compound	symmetry	method	result
Ba3O4Sr	R3m, #160	r2SCAN0	net magnetic moment μ 0.00 μ_B/atom
high-pressure orthorhombic FeP4	-	r2SCAN	enthalpy of formation -0.33 eV/atom
Ca3Ga2O6	Pc, #7	HSE06	computed E_gap 4.89 eV
defect chalcopyrite In2Te4Zn	-	r2SCAN	net magnetic moment μ 0.00 μ_B/atom
Al2B6Sc	P6/mmm, #191	r2SCAN+rVV10	B0 198 GPa
Sr6PbO8	Fm-3m	HSE06	computed E_gap 3.02 eV
Pb2Se4Si	P2_1/c, #14	HSE06	computed minimum direct band gap 2.19 eV; computed SOC-corrected band gap 1.92 eV
Zr3Si	P42/n	r2SCAN+rVV10	B0 119 GPa